According to RPBE, a C dangling bond (backed by three Si, a C adatom on the hollow site) near the interface of SiO2 on the polar faces of 4H-SiC (model 4) (0.5 Å into the amorphous SiO2 from interface 1, the Si face, (0001), of 4H-SiC against SiO2, total charge 0, reaction: C• + H2 → C-H + H) (remark: one path at one site in one model; the released atom ends up bonded, not free; the same calculation in HSE06 missed its lab check) has an E_IS − E(DB⁰) − E(H2, gas) of 0.30 eV, an energy of the transition state with respect to the neutral dangling bond plus free H2 of 0.69 eV, a relative energy of the final state (zero: separated neutral dangling bond and H2 gas molecule) of -1.70 eV and a total-energy change from separated reactants to separated products of 0.14 eV.